Calculated properties

ZnCu<sub>2</sub>Zr (space group Fm-3m)
functional: HSE06
remark: doubtful: it includes the strain energy of another functional's geometry
enthalpy of formation: -0.23 eV per atom

TiPd3 (space group I4/mmm), (100) surface, 9.7 Å film
functional: HSE06
remark: doubtful: it includes the strain energy of another functional's geometry
surface energy per unit area: 1.88 J/m^2

Ba4Mg4PbGe3 (space group I4mm)
functional: PET-OMAD-S (machine-learned potential)
Hill shear modulus: 20.48 GPa
Young's modulus (Voigt–Reuss–Hill average): 50.48 GPa
highest phonon frequency at q = 0 for the cell used in the calculation: 249.4 1/cm
alloy formation enthalpy from the P4/nmm parent compounds BaMgPb and BaMgGe: 12.62 meV per atom
Poisson's ratio (Hill): 0.232
speed of sound (longitudinal, polycrystalline): 3.401 km s⁻¹

Cu<sub>3</sub>Ag<sub>7</sub> (space group P4/mmm), (101) facet, 8.4 Å slab
functional: EAM (force field)
surface energy per unit area: 1.12 J/m^2

Pb5SSe4 (space group I4/m), (100) surface, 9.6 Å film
functional: PBEsol
surface energy per unit area: 0.35 J/m^2

GaNiLa (space group P6<sub>3</sub>/mmc), (11-20) facet, 8.5 Å slab
functional: PBEsol
D(E) averaged from about 0.2 eV below to about 0.2 eV above E<sub>F</sub>: 0.752 states/eV per atom

BaGeOsO<sub>6</sub> (space group P312), (11-20) facet, 10.3 Å slab
functional: HSE06
ionization potential: 6.55 eV

CdMg<sub>3</sub>CsAs<sub>3</sub> (space group Pmm2), neutral interstitial fluorine, 32-atom supercell, elemental reference states
functional: HSE06
remark: doubtful: it includes the strain energy of another functional's geometry
defect formation energy: -2.84 eV

Zr<sub>8</sub>N<sub>2</sub>O<sub>3</sub> (space group C2/m), hafnium-on-zirconium substitution (next to 1 N and 3 O), 1 in every 16 substituted
functional: HSE06
D(E) averaged from about 0.4 eV below to about 0.4 eV above E<sub>F</sub>: 0.276 states/eV per atom

HfRu2Ge (space group Fm-3m), Sb substituting for Ge, 1 in 8
functional: r2SCAN
ΔE<sub>sub</sub>: 1.10 eV

Ni<sub>4</sub>Fe<sub>3</sub> (space group Immm), (001) facet, 8.7 Å slab
functional: LDA
D(E) averaged from about 0.2 eV below to about 0.2 eV above E<sub>F</sub>: 1.060 states/eV per atom
spin polarization near the Fermi level: -69.11 %
largest local spin magnetic moment μ<sub>spin</sub>: 2.605 μ_B

Zn<sub>3</sub>AuPd<sub>2</sub> (space group P4/mmm)
functional: PBEsol
elastic modulus C<sub>33</sub>: 156.9 GPa
elastic modulus C<sub>44</sub>: 72.38 GPa
Poisson's ratio (Hill): 0.402

PtAg<sub>3</sub>F<sub>7</sub> (space group Cm), neutral interstitial lithium, 33-atom supercell, elemental reference states
functional: r2SCAN
remark: doubtful: it includes the strain energy of another functional's geometry
defect formation energy: -2.37 eV

Zr<sub>3</sub>GeSi (space group Cmmm)
functional: MACE-MPA-0 (machine-learned potential)
enthalpy of formation: -0.86 eV per atom

ordered Mo<sub>0.5</sub>W<sub>0.5</sub>PO<sub>4</sub>F (space group P-1)
functional: HSE06
largest local spin magnetic moment μ<sub>spin</sub>: 2.343 μ_B

Al<sub>2</sub>GaPSb<sub>2</sub> (space group Imm2), (100) facet, 6.3 Å slab
functional: PBEsol
electron affinity χ: 5.01 eV

Sc<sub>4</sub>PS<sub>4</sub> (space group I4/m)
functional: vdW-DF2
remark: doubtful: it includes the strain energy of another functional's geometry
enthalpy of formation: -1.93 eV per atom

NiZr<sub>2</sub>Si<sub>3</sub> (space group Fmmm)
functional: r²SCAN+rVV10
D(E) averaged from about 0.4 eV below to about 0.4 eV above E<sub>F</sub>: 0.259 states/eV per atom

Al<sub>2</sub>GaBP<sub>4</sub> (space group P3m1), neutral boron vacancy, 32-atom supercell, elemental reference states
functional: HSE06
remark: doubtful: it includes the strain energy of another functional's geometry
defect formation energy: 1.04 eV

Ga<sub>6</sub>Ge<sub>5</sub> (space group R-3c), aluminum-on-gallium substitution, 1 in every 36 substituted
functional: LDA
remark: doubtful: it includes the strain energy of another functional's geometry
ΔE<sub>sub</sub>: -0.03 eV

Ti<sub>4</sub>MgN<sub>5</sub> (space group Immm), (010) facet, 4.2 Å slab
functional: EV93
D(E) averaged from about 0.2 eV below to about 0.2 eV above E<sub>F</sub>: 0.338 states/eV per atom

grossite (Al<sub>4</sub>CaO<sub>7</sub>), hafnium-on-calcium substitution, 1 in every 4 substituted
functional: HSEsol
remark: doubtful: the moment doesn't fit the electron count, so bands are partly filled on this k-mesh
calculated largest spacing between adjacent energy levels near the Fermi level: 5.073 eV
calculated highest occupied to lowest unoccupied eigenvalue gap: 0.000 eV
total spin moment m<sub>s</sub> of the cell: 0.750 μ_B
largest local spin magnetic moment μ<sub>spin</sub>: 0.373 μ_B

α′-Ag3In (space group Pm-3m), (111) surface, 7.2 Å film
functional: r2SCAN
remark: doubtful: the k-mesh, or the interpolation on it, may be too coarse
D(E) averaged from about 0.2 eV below to about 0.2 eV above E<sub>F</sub>: 0.485 states/eV per atom

Cu<sub>3</sub>CaSe<sub>3</sub> (space group R-3), lead-on-calcium substitution, 1 in every 4 substituted
functional: PBEsol
D(E) averaged from about 0.4 eV below to about 0.4 eV above E<sub>F</sub>: 0.565 states/eV per atom